First-principles data

Task: estimate the MACE-MPA-0 (machine-learned potential) result for the HfCo2Si2 (1 0 0) surface in I4/mmm, No. 139 (film 5.5 angstroms in thickness).
Answer: surface energy σ 2.42 J/m²

Q: What does GGA-PBEsol give for the AuPt (10-10) surface in R-3m, No. 166 (film 4.9 angstroms in thickness)?
A: The surface energy σ is 1.54 J/m².

Q: What does GGA-PBE give for the SnHfO4 (1 0 0) surface in Cmmm, No. 65 (film 6.7 angstroms in thickness)?
A: The surface energy σ is 0.78 J/m².

Task: estimate the GGA-PBEsol result for the tetragonal rutile stannic oxide (1 0 0) surface (film 9.5 angstroms in thickness).
Answer: surface energy σ 1.28 J/m²

Task: estimate the AM05 result for the (001) surface of CdO in Fm-3m (11.8 Å film) (remark: doubtful: it includes the strain energy of another functional's geometry).
Answer: surface energy σ 0.70 J/m²
Experimentally, CdO (Fm-3m) has a mean surface energy of 0.5 J/m² (rough surface enthalpy from heat of dissolution of powder, heat of solution calorimetry).

Task: estimate the PET-OMat-S (machine-learned potential) result for the PtRh (10-10) surface in R-3m, No. 166 (film 4.7 angstroms in thickness).
Answer: surface energy σ 1.92 J/m²

Task: estimate the PET-MAD-S 1.6 (machine-learned potential) result for the elemental gallium-I (0 1 0) surface (film 15.3 angstroms in thickness).
Answer: surface energy σ 1.03 J/m²
As measured, Ga (Cmce) has a mean surface energy of 0.767 J/m² (283 to 293 K).

Task: estimate the GGA-PBE result for the (10-10) surface of wurtzite CdS in P63mc (18.2 Å film).
Answer: surface energy σ 0.32 J/m²

Task: estimate the r2SCAN+D4 result for the (100) surface of SrCu2Sb2 in P4/nmm (6.8 Å film) (remark: doubtful: it includes the strain energy of another functional's geometry).
Answer: surface energy σ 0.74 J/m²

Q: What does MACE-MPA-0 (machine-learned potential) give for the AlIn2Sb3 (1 0 0) surface in I-4m2, No. 119 (film 6.9 angstroms in thickness)?
A: The surface energy σ is 0.43 J/m².

Task: estimate the GGA-PBE result for the (10-10) surface of TiVC2 in R-3m (4.3 Å film).
Answer: surface energy σ 3.80 J/m²

Task: estimate the EAM (force field) result for the ordered TaW1.5Mo0.5 (0 1 0) surface in Cmm2, No. 35 (film 6.8 angstroms in thickness).
Answer: surface energy σ 2.29 J/m²

Q: What does LDA give for the δ′-niobium mononitride (10-10) surface (film 12.9 angstroms in thickness) (remark: doubtful: it includes the strain energy of another functional's geometry)?
A: The surface energy σ is 2.94 J/m².

Q: What does GGA-PBEsol give for the BeZrSi (11-20) surface in P6_3/mmc, No. 194 (film 5.6 angstroms in thickness)?
A: The surface energy σ is 2.52 J/m².

Task: estimate the WC result for the ZnHgCdTe3 (0 1 0) surface in Imm2, No. 44 (film 6.7 angstroms in thickness) (remark: doubtful: it includes the strain energy of another functional's geometry).
Answer: surface energy σ 0.30 J/m²

Q: What does PW91 give for the C49-titanium disilicide (0 0 1) surface (film 8.8 angstroms in thickness) (remark: doubtful: it includes the strain energy of another functional's geometry)?
A: The surface energy σ is 1.50 J/m².

Q: What does GGA-PBEsol give for the MoW2NbSi8 (0 1 0) surface in Cmmm, No. 65 (film 7.9 angstroms in thickness)?
A: The surface energy σ is 2.52 J/m².

Task: estimate the r2SCAN+rVV10 result for the Ta3Hf2C5 (1 1 0) surface in I4/mmm, No. 139 (film 9.1 angstroms in thickness) (remark: doubtful: it includes the strain energy of another functional's geometry).
Answer: surface energy σ 1.92 J/m²

Task: estimate the r2SCAN+D3(BJ) result for the ordered MgS0.5Se0.5 (11-20) surface in P3m1, No. 156 (film 6.2 angstroms in thickness) (remark: doubtful: it includes the strain energy of another functional's geometry).
Answer: surface energy σ 0.69 J/m²

Task: estimate the GGA-PBEsol result for the GeSiC (11-20) surface in P3m1, No. 156 (film 6.7 angstroms in thickness) (remark: doubtful: it includes the strain energy of another functional's geometry).
Answer: surface energy σ 1.06 J/m²

Q: What does WC give for the (100) surface of PtAu5 in C2/m (21.2 Å film) (remark: doubtful: it includes the strain energy of another functional's geometry)?
A: The surface energy σ is 1.07 J/m².

Task: estimate the PBE+D3 result for the β-NaFeO2-type magnesium silicon nitride (1 0 0) surface (film 13.2 angstroms in thickness) (remark: doubtful: it includes the strain energy of another functional's geometry).
Answer: surface energy σ 2.33 J/m²

Q: What does LDA give for the (111) surface of fluorite-type CoSi2 in Fm-3m (18.6 Å film) (remark: doubtful: it includes the strain energy of another functional's geometry)?
A: The surface energy σ is 1.78 J/m².

Q: What does PBE+D3(BJ)-ATM+SOC give for the (10-10) surface of PtSb2 in P-3m1 (10.4 Å film) (remark: doubtful: it includes the strain energy of another functional's geometry)?
A: The surface energy σ is 0.99 J/m².